{"compound": "Mg₄SnS₂Se₃", "space_group": "R3̄m, no. 166", "method": "PET-OMat-S (machine-learned potential)", "frequency of the lowest Γ-point optical mode (negative values denote imaginary frequencies) [cm^-1]": 51.96}
{"compound": "ZrPo", "space_group": "P6₃/mmc, no. 194", "system": "+1% uniaxial strain along [1-100]", "method": "GGA-PBEsol", "frequency of the lowest Γ-point optical mode (negative values denote imaginary frequencies) [cm^-1]": 92.51}